Relaxed structures from a DFT study of interstitial Cu at the Al core of the 90° Shockley partial in AlAs (F-43m)

They can include metastable forms and reference structures, such as a clean host or a free molecule. Learned potentials proposed many of the starting structures, and made any amorphous part.

The defect in the dipole's cell (Al288As288Cu, net moment 1 μB), relaxed in r2SCAN:
577
Lattice="19.6482 -19.728 0.0167 22.0094 19.728 -0.0284 0 0 16.0645" pbc="T T T"
Al 22.725 -16.017 0.014
As 22.631 -13.557 0.009
Al 18.005 -12.731 0.009
Al 24.919 -12.693 0.006
As 10.987 -10.275 0.018
As 17.977 -10.268 0.007
As 24.898 -10.247 0.005
Al 20.301 -9.448 0.008
As 20.338 -6.987 0.008
As 27.23 -7.003 0.008
Al 8.601 -6.151 0.014
Al 22.658 -6.159 0.008
Al 29.537 -6.207 0.025
As 29.593 -3.751 0.02
As 8.499 -3.693 0.017
As 22.781 -3.7 0.009
Al 3.807 -2.864 0.006
Al 18.213 -2.87 0.001
Al 25.102 -2.861 0.001
As 18.57 -0.425 -0.004
Al 1.091 0.42 0.009
Al 7.84 0.431 0.034
As 28.215 2.845 -0.003
As 35.475 2.835 0.003
As 21.203 2.875 0.001
As 14.469 3.091 0.01
Al 23.537 3.709 0.001
Al 16.755 3.802 0.012
As 30.648 6.095 0.029
As 16.78 6.233 0.01
As 23.641 6.17 0.003
Al 12.17 6.997 -0.012
Al 19.077 7.022 0.003
Al 25.971 6.985 0.007
Al 32.981 6.958 -0.003
As 12.157 9.431 -0.006
As 25.999 9.45 0
As 19.078 9.468 0.005
Al 14.461 10.225 0.028
Al 21.378 10.29 -0.004
Al 28.326 10.268 0.007
As 21.326 12.748 -0.013
As 28.291 12.734 -0.009
Al 16.721 13.486 -0.007
Al 23.632 13.569 -0.015
As 3.427 -0.416 0.071
Al 14.055 0.702 0.15
Al 30.614 3.6 0.081
As 14.431 12.667 0.066
Al 31.906 -3.018 0.199
As 32.452 -0.607 0.681
Al 11.509 0.59 1.472
As 34.753 -0.614 1.732
As 12.256 -3.604 1.869
As 28.801 -0.465 1.949
As 16.978 -16.841 2.008
Al 19.288 -16.01 2.016
As 19.174 -13.553 2.015
As 26.066 -13.519 1.996
Al 14.474 -12.766 2.016
Al 21.484 -12.731 2.017
As 14.474 -10.282 2.012
As 21.452 -10.274 2.014
As 28.34 -10.275 2.005
Al 30.654 -9.516 2.016
Al 9.826 -9.413 2.031
Al 16.811 -9.45 2.017
Al 23.759 -9.444 2.017
As 30.642 -7.087 2.018
As 16.854 -6.978 2.02
As 23.789 -6.989 2.014
As 9.836 -6.918 2.021
Al 19.193 -6.162 2.017
Al 26.101 -6.181 2.012
Al 12.189 -6.091 1.955
As 5.024 -3.673 2.023
As 19.323 -3.699 2.023
As 26.192 -3.722 2.008
Al 35.143 -3.041 2.001
Al 21.664 -2.863 2.015
Al 28.501 -2.925 2.017
Al 14.686 -2.818 1.975
As 15.187 -0.391 2.027
As 21.974 -0.411 2.015
Al 17.504 0.423 2.012
Al 24.314 0.433 1.981
Al 39.334 0.436 1.97
As 4.225 2.874 1.999
As 10.977 2.947 1.963
As 17.785 2.876 2.02
As 24.686 2.88 2.011
Al 34.188 3.58 2.009
Al 20.091 3.707 2.018
Al 27.056 3.683 2.012
Al 6.483 3.766 1.975
Al 13.257 3.814 1.995
As 34.146 6.079 1.997
As 13.3 6.243 2.016
As 20.188 6.167 2.014
As 27.138 6.153 2.016
Al 29.486 6.95 2.041
Al 8.714 7.017 1.971
Al 15.615 6.995 2.02
Al 22.498 7 2.012
As 15.616 9.435 2.031
As 29.514 9.44 2.016
As 22.526 9.463 2.007
Al 17.914 10.256 2.015
Al 24.842 10.289 2.007
As 17.871 12.707 2.01
As 24.809 12.754 1.997
Al 20.159 13.548 1.998
Al 27.128 13.589 2.001
As 20.042 16.005 1.981
Al 22.325 16.849 1.98
As 21.998 19.305 1.986
Al 32.933 -6.301 2.113
Al 7.346 -2.8 2.058
Al 4.623 0.427 2.057
As 31.757 2.772 2.137
As 32.887 -3.868 2.237
As 7.005 -0.347 2.182
Al 31.049 0.398 2.425
As 11.826 -0.42 3.706
Al 11.185 -2.798 3.932
As 38.121 -0.422 3.908
Al 27.697 0.408 3.921
Al 35.74 0.414 3.854
As 20.443 -16.848 4.022
Al 22.741 -16.018 4.029
As 15.678 -13.565 4.019
As 22.631 -13.564 4.024
Al 18.004 -12.738 4.021
Al 24.927 -12.736 4.023
As 10.991 -10.28 4.032
As 17.98 -10.275 4.02
As 24.886 -10.288 4.022
Al 20.303 -9.453 4.022
Al 27.19 -9.492 4.018
Al 13.316 -9.411 4.014
As 27.186 -7.055 4.022
As 20.344 -6.992 4.02
As 13.338 -6.919 3.996
Al 29.501 -6.336 4.027
Al 22.662 -6.161 4.021
Al 15.694 -6.12 4.021
Al 8.679 -6.019 4.032
As 29.484 -3.92 4.01
As 36.284 -3.771 4.029
As 22.786 -3.703 4.019
As 15.792 -3.645 4.027
As 8.704 -3.496 4.037
Al 3.789 -2.874 4.023
Al 18.181 -2.853 4.026
Al 25.107 -2.879 4.015
As 3.439 -0.421 4.021
As 25.388 -0.422 3.999
Al 1.121 0.426 3.999
Al 20.879 0.426 4.039
As 28.209 2.837 4.041
As 14.337 2.884 3.986
As 21.211 2.876 4.027
As 35.452 2.858 3.994
As 7.563 3.02 4.004
Al 16.642 3.698 4.018
Al 23.542 3.714 4.019
Al 37.792 3.7 3.98
Al 9.858 3.805 3.991
As 9.86 6.242 3.976
As 16.731 6.151 4.024
As 23.651 6.179 4.02
Al 12.159 7.027 4.021
Al 19.036 6.976 4.019
Al 25.981 7.003 4.02
Al 32.988 6.954 4.013
As 19.059 9.431 4.017
As 12.152 9.459 4.024
As 26.023 9.476 4.014
Al 14.468 10.212 4.045
Al 21.36 10.269 4.015
Al 28.355 10.315 4.016
As 21.318 12.728 4.006
As 28.358 12.805 4.004
Al 16.722 13.502 4.023
Al 23.622 13.557 4.003
As 23.498 16.015 3.989
Al 18.88 16.852 3.975
As 18.528 -0.406 4.067
Al 14.104 0.424 4.055
Al 30.62 3.618 4.135
As 30.647 6.104 4.073
As 14.45 12.644 4.078
Al 31.699 -3.048 4.242
Al 8.034 0.62 4.267
As 31.182 -0.629 4.759
Al 10.355 0.61 5.376
As 28.888 -0.616 5.799
As 34.826 -0.481 5.894
Al 39.296 0.422 5.929
As 16.958 -16.85 6.018
Al 19.277 -16.022 6.028
As 19.166 -13.562 6.032
As 26.064 -13.521 6.046
Al 14.512 -12.725 6.028
Al 21.48 -12.74 6.034
As 14.493 -10.253 6.018
As 21.446 -10.281 6.033
As 28.34 -10.273 6.03
Al 23.753 -9.455 6.029
Al 9.829 -9.409 6.039
Al 16.826 -9.436 6.025
As 16.867 -6.97 6.017
As 23.777 -7.002 6.032
As 9.839 -6.913 6.036
Al 19.205 -6.157 6.026
Al 26.09 -6.214 6.036
Al 12.187 -6.071 6.022
As 26.161 -3.762 6.033
As 5.005 -3.703 6.021
As 19.338 -3.698 6.022
As 12.246 -3.579 6.025
Al 28.473 -3.037 6.013
Al 21.681 -2.863 6.029
Al 35.126 -2.945 6.017
Al 7.315 -2.81 6.032
As 22.021 -0.414 6.03
Al 24.349 0.438 6.023
As 4.215 2.879 6.027
As 10.987 2.932 5.954
As 17.751 2.868 6.031
As 24.682 2.887 6.031
Al 13.271 3.741 6.002
Al 20.069 3.699 6.028
Al 27.038 3.7 6.028
Al 34.273 3.692 6.039
Al 6.484 3.762 6.038
As 13.294 6.188 6.013
As 20.177 6.16 6.029
As 27.135 6.167 6.032
As 34.198 6.159 6.019
Al 8.716 7.014 5.998
Al 15.601 6.973 6.033
Al 22.491 6.992 6.026
As 15.614 9.415 6.047
As 22.521 9.454 6.023
As 29.511 9.463 6.031
Al 17.912 10.239 6.025
Al 24.838 10.277 6.021
As 17.879 12.688 6.019
As 24.8 12.739 6.01
Al 20.159 13.553 6.009
Al 27.119 13.568 6.008
As 20.039 16.016 5.986
Al 22.325 16.858 5.993
As 22.001 19.317 5.97
Al 30.65 -9.497 6.052
As 30.64 -7.062 6.057
Al 32.944 -6.302 6.097
Al 14.661 -2.798 6.061
As 6.746 -0.409 6.097
Al 4.472 0.418 6.061
Al 17.377 0.423 6.08
Al 29.477 6.982 6.057
As 32.911 -3.866 6.164
As 14.993 -0.351 6.185
As 31.944 2.83 6.15
Al 32.605 0.444 6.425
As 10.214 -0.415 7.666
Al 10.83 -2.795 7.936
Al 35.956 0.392 7.874
As 20.432 -16.85 8.04
Al 22.73 -16.018 8.047
As 15.681 -13.557 8.039
As 22.635 -13.557 8.044
Al 18.005 -12.73 8.041
Al 24.924 -12.696 8.04
As 17.979 -10.264 8.038
As 24.9 -10.249 8.041
Al 27.214 -9.459 8.043
Al 13.325 -9.431 8.03
Al 20.303 -9.445 8.04
As 13.368 -6.955 8.007
As 20.343 -6.982 8.04
As 27.233 -7.005 8.047
Al 22.665 -6.155 8.042
Al 8.607 -6.132 8.048
Al 15.718 -6.148 8.031
As 36.283 -3.799 8.003
As 8.513 -3.674 8.048
As 15.851 -3.689 8.025
As 22.799 -3.693 8.039
Al 3.809 -2.865 8.038
Al 18.215 -2.867 8.036
Al 25.129 -2.864 8.041
As 18.585 -0.425 8.028
As 25.563 -0.417 7.967
As 38.263 -0.434 7.966
Al 1.093 0.42 8.04
Al 20.909 0.424 8.028
Al 27.954 0.412 7.957
As 35.474 2.83 8.03
As 7.63 2.88 8.016
As 21.204 2.877 8.036
As 28.249 2.858 8.011
As 14.41 3.016 8.027
Al 23.537 3.712 8.039
Al 37.795 3.707 8.011
Al 9.883 3.768 7.964
Al 16.696 3.763 8.039
As 9.859 6.208 7.998
As 16.759 6.202 8.043
As 23.642 6.172 8.037
Al 12.162 6.992 8.021
Al 19.057 7.007 8.038
Al 25.973 6.985 8.043
Al 32.99 6.97 8.031
As 12.154 9.428 8.032
As 19.069 9.457 8.038
As 26.002 9.451 8.033
Al 21.37 10.285 8.03
Al 28.328 10.275 8.042
As 21.323 12.744 8.021
As 28.298 12.742 8.024
Al 16.721 13.482 8.02
Al 23.629 13.568 8.018
As 23.509 16.027 8.004
Al 18.885 16.83 7.997
As 10.99 -10.266 8.051
Al 29.541 -6.21 8.063
As 29.604 -3.747 8.059
As 3.43 -0.417 8.096
Al 7.927 0.407 8.06
Al 30.641 3.635 8.113
As 30.654 6.119 8.059
Al 14.462 10.209 8.054
As 14.437 12.647 8.085
Al 31.927 -3.03 8.228
Al 13.981 0.617 8.275
As 32.491 -0.621 8.683
Al 11.655 0.59 9.366
As 34.77 -0.623 9.762
As 12.257 -3.582 9.887
As 16.974 -16.842 10.04
Al 19.285 -16.01 10.047
As 19.173 -13.553 10.047
As 26.07 -13.523 10.033
Al 14.478 -12.761 10.048
Al 21.484 -12.729 10.048
As 14.478 -10.277 10.044
As 21.454 -10.271 10.046
As 28.343 -10.293 10.048
Al 16.814 -9.446 10.048
Al 23.761 -9.439 10.05
As 23.796 -6.983 10.048
Al 19.198 -6.157 10.049
Al 12.191 -6.069 9.983
As 26.216 -3.711 10.05
Al 35.153 -3.053 10.027
Al 21.682 -2.857 10.046
Al 14.702 -2.817 10.015
As 28.873 -0.453 10.02
As 22.043 -0.409 10.026
Al 24.405 0.422 9.998
Al 39.315 0.432 9.993
As 4.228 2.873 10.035
As 10.988 2.913 9.953
As 17.777 2.873 10.044
As 24.707 2.876 10.033
Al 34.192 3.587 10.04
Al 20.083 3.709 10.047
Al 6.488 3.761 9.996
Al 13.247 3.804 10.012
As 27.148 6.145 10.044
As 34.153 6.086 10.028
As 13.301 6.235 10.044
As 20.185 6.167 10.045
Al 8.727 6.993 10.017
Al 22.496 7 10.045
As 29.517 9.445 10.049
As 22.525 9.463 10.04
Al 17.91 10.256 10.046
Al 24.842 10.288 10.039
As 17.866 12.708 10.042
As 24.808 12.754 10.03
Al 20.155 13.549 10.029
Al 27.128 13.588 10.033
As 20.035 16.007 10.011
Al 22.32 16.85 10.009
As 21.984 19.305 10.009
Al 30.649 -9.512 10.052
Al 9.829 -9.405 10.064
As 30.636 -7.081 10.062
As 16.858 -6.975 10.052
As 9.841 -6.909 10.053
Al 32.939 -6.332 10.131
Al 26.108 -6.171 10.051
As 5.025 -3.674 10.056
As 19.337 -3.694 10.053
Al 28.531 -2.909 10.074
Al 7.349 -2.804 10.088
As 15.271 -0.42 10.085
Al 4.623 0.425 10.079
Al 17.549 0.414 10.062
Al 27.078 3.67 10.052
Al 15.612 6.993 10.051
Al 29.492 6.955 10.078
As 15.614 9.433 10.064
As 32.913 -3.913 10.238
As 7.004 -0.354 10.189
As 31.772 2.796 10.154
Al 31.157 0.405 10.433
As 11.803 -0.406 11.69
As 38.115 -0.422 11.941
Al 35.724 0.405 11.906
Al 13.316 -9.407 12.044
As 13.338 -6.914 12.023
Al 11.194 -2.78 11.956
As 3.429 -0.423 12.04
As 25.442 -0.418 12.035
Al 1.11 0.425 12.024
As 14.338 2.875 12.006
As 21.223 2.877 12.047
As 35.444 2.852 12.029
As 7.564 3.02 12.042
Al 9.882 3.726 11.976
Al 16.642 3.696 12.042
Al 23.555 3.708 12.045
Al 37.784 3.695 12.013
As 9.878 6.181 12.023
As 23.658 6.175 12.046
Al 12.163 7.02 12.046
Al 25.988 6.998 12.048
Al 32.99 6.954 12.045
As 19.057 9.433 12.05
As 26.026 9.473 12.043
Al 21.359 10.271 12.046
Al 28.356 10.314 12.05
As 21.314 12.73 12.037
As 28.359 12.804 12.036
Al 23.618 13.557 12.034
As 23.492 16.016 12.02
Al 18.875 16.853 12.008
As 20.44 -16.847 12.053
Al 22.738 -16.016 12.059
As 15.676 -13.568 12.051
As 22.631 -13.561 12.056
Al 18.001 -12.738 12.054
Al 24.927 -12.731 12.052
As 10.993 -10.279 12.063
As 17.98 -10.275 12.052
As 24.891 -10.281 12.055
Al 20.303 -9.451 12.054
Al 27.196 -9.482 12.052
As 20.347 -6.99 12.053
As 27.195 -7.042 12.059
Al 29.502 -6.284 12.068
Al 22.665 -6.155 12.055
Al 15.698 -6.125 12.056
Al 8.681 -6.017 12.064
As 29.518 -3.865 12.076
As 36.28 -3.771 12.067
As 15.803 -3.655 12.064
As 22.798 -3.698 12.052
As 8.708 -3.494 12.069
Al 3.784 -2.876 12.052
Al 18.191 -2.852 12.055
Al 25.123 -2.867 12.06
As 18.594 -0.411 12.096
Al 14.099 0.406 12.053
Al 20.934 0.423 12.056
Al 27.786 0.375 12.065
As 28.222 2.831 12.079
As 30.653 6.099 12.105
As 16.732 6.152 12.055
Al 19.036 6.978 12.05
As 12.149 9.453 12.055
Al 14.465 10.211 12.079
As 14.445 12.642 12.115
Al 16.717 13.502 12.056
Al 31.771 -3.027 12.226
Al 30.624 3.608 12.169
Al 7.945 0.616 12.284
As 31.46 -0.643 12.595
Al 10.273 0.54 13.322
As 14.491 -10.257 14.048
As 28.937 -0.53 13.996
As 34.873 -0.476 13.981
Al 24.352 0.43 14.05
Al 39.292 0.419 13.963
As 11.042 2.925 14.022
Al 20.082 3.7 14.05
Al 13.329 3.77 14.029
As 13.309 6.21 14.042
Al 8.721 7.002 14.022
Al 24.839 10.275 14.049
As 24.798 12.738 14.04
Al 20.158 13.558 14.042
Al 27.116 13.564 14.038
As 20.035 16.019 14.021
Al 22.322 16.859 14.025
As 22 19.318 14.002
As 16.953 -16.852 14.052
Al 19.272 -16.023 14.059
As 19.165 -13.562 14.064
As 26.063 -13.515 14.076
Al 14.508 -12.73 14.059
Al 21.477 -12.738 14.065
As 21.446 -10.279 14.064
As 28.345 -10.282 14.057
Al 30.649 -9.491 14.079
Al 9.829 -9.413 14.07
Al 16.824 -9.441 14.058
Al 23.753 -9.448 14.059
As 30.641 -7.056 14.087
As 16.867 -6.976 14.053
As 23.782 -6.995 14.064
As 9.84 -6.916 14.068
Al 32.942 -6.287 14.135
Al 19.204 -6.16 14.059
Al 26.093 -6.189 14.067
Al 12.189 -6.075 14.051
As 4.999 -3.706 14.052
As 19.338 -3.702 14.054
As 26.184 -3.742 14.073
As 12.25 -3.579 14.052
Al 21.68 -2.864 14.058
Al 28.48 -2.913 14.064
Al 35.129 -2.94 14.063
Al 7.311 -2.825 14.058
Al 14.669 -2.801 14.092
As 6.709 -0.422 14.13
As 22.026 -0.417 14.064
Al 4.44 0.418 14.089
Al 17.42 0.429 14.085
As 4.213 2.88 14.058
As 17.764 2.877 14.056
As 24.687 2.882 14.06
Al 27.045 3.698 14.063
Al 34.259 3.679 14.074
Al 6.478 3.771 14.07
As 34.194 6.15 14.052
As 20.184 6.162 14.056
As 27.135 6.166 14.063
Al 15.616 6.992 14.064
Al 22.498 6.99 14.053
Al 29.479 6.973 14.09
As 15.617 9.432 14.084
As 22.523 9.453 14.052
As 29.512 9.456 14.063
Al 17.916 10.248 14.058
As 17.877 12.696 14.053
As 32.911 -3.854 14.202
As 15.04 -0.352 14.17
As 31.935 2.805 14.187
Al 32.614 0.415 14.419
Cu 11.888 0.937 15.192
As 10.092 -0.52 15.759
Al 35.986 0.403 15.937
As 13.366 -6.962 16.038
As 36.282 -3.797 16.049
Al 10.836 -2.874 15.985
As 38.285 -0.434 16.016
Al 27.818 0.396 15.959
As 7.632 2.897 16.047
Al 37.794 3.71 16.046
Al 9.889 3.777 16.023
As 9.864 6.213 16.029
As 23.509 16.028 16.035
Al 18.885 16.83 16.038
As 20.43 -16.851 16.07
As 15.68 -13.555 16.072
Al 27.211 -9.454 16.063
Al 13.322 -9.439 16.061
Al 15.715 -6.152 16.064
As 15.848 -3.69 16.06
As 25.453 -0.414 16.054
Al 20.896 0.425 16.055
